Calculations on anatase TiO2 with 2 Gd for Ti and 1 O vacancy in 12 formula units (lowest arrangement found, stress-free) with DFT (PBEsol) (remark: the same calculation in r2SCAN+rVV10 missed its lab check; the rutile cell is partly reconstructed; the rutile cell can't hold a distortion that may lower it; the anatase cell is partly reconstructed; these methods wrongly put other TiO2 phases below rutile) yield an energy relative to the rutile phase of -82.5 meV per formula unit. Calculations on gaseous V(SH)4 (name: tetrakis(sulfanyl)vanadium) with ωB97M-V//ωB97X-D3(BJ) yield a change in the cation's energy on relaxing from the neutral's geometry of -0.33 eV and a change in the anion's energy on relaxing from the neutral's geometry of -0.49 eV. With r2SCAN+rVV10, we obtain for cubic zinc-blende GaN with 25% of the cations substituted by Mg and 25% by Ti (zero stress, one Ga$_{24}$Mg$_{12}$Ti$_{12}$N$_{48}$ special quasirandom structure (SQS)) (remark: not checked against measurements) a lattice constant a of 4.564 Å. Calculations on randomly distributed O_N substitutional defects in cubic TaN (space group Fm$\bar{3}$m) (5.8 defects per 100 lattice sites, i.e. 12% of the N sublattice, static lattice, directionally averaged) with r2SCAN + Kubo-Greenwood on PBEsol geometries (remark: not checked against measurements; over 15% unsure, as the sampled cells differ; may be somewhat high, as the method gives the perfect crystal a resistivity too; the perfect host distorts too; part may come from the host's own distortion; many defects may have changed form on relaxing; a cell changed shape, which a film might not allow; not fully relaxed) yield a residual resistivity of 93.1 μΩ cm and a residual resistivity per defect concentration of 16 μΩ cm per % of sites. With PBEsol ΔSCF on r2SCAN geometries, we obtain for O on N's site next to a vacancy of Si in Si2N2O (space group Cmc21) (charge -3, atom: N with 2 Si at 1.61 to 1.62 Å, 1.9 Å from the defect) (remark: such values missed their lab check) a core-level N 1s binding-energy shift (relative to the perfect crystal) of -4.26 eV. With optB88-vdW//rev-vdW-DF2, we obtain for bond scission in cyclo[C(C(C)(CH$_{2}$))CCHC(CH$_{3}$)(O)CHCH]* that forms cyclo[C(C(C)(CH$_{2}$))CCC(CH$_{3}$)(O)CHCH]* and an adatom of H on Ru(10$\bar{1}$1) (remark: the same calculation in rev-vdW-DF2 missed its lab check) an activation barrier from the adsorbed reactant of 0.63 eV. Calculations on diamond cubic Si (space group Fd$\bar{3}$m) (calculated under the RTA at a temperature of 300 K) with PBEsol (partly with r2SCAN force constants) + Boltzmann transport (3- and 4-phonon and isotope scattering) yield a phonon mean free path (below which 10% of the heat is carried) of 35 nm, a phonon mean free path (below which 50% of the heat is carried) of 620 nm and a phonon mean free path (below which 90% of the heat is carried) of 14000 nm. With r2SCAN+rVV10, we obtain for tricarbonyl(trimethylenemethane)ruthenium adsorbed on a full inhibitor layer of pyridine (bound by pyridine → C5H4N* + ½ H2; 4.5 per nm²), less one molecule per cell, on clean TiN (100) facet (cell footprint 1.78 nm²) (remark: not checked against measurements) a molecular adsorption energy (negative if bound) of -0.48 eV.